[PBEsol] Ge1 Mn8 Os2 Si1 (C2/m, monoclinic) (remark: doubtful: it relaxed to a cell whose proportions differ from the given one's by over 8%): density of states within about 0.4 eV of the Fermi level = 1.145 states/eV per atom, spin polarisation near the Fermi level = -0.90 %, shear modulus (Hill average) = 79.68 GPa, Young's modulus (Hill average) = 210.6 GPa, highest zone-centre vibration of the computed cell = 337.2 cm⁻¹, largest spin moment on one atom = 1.779 μB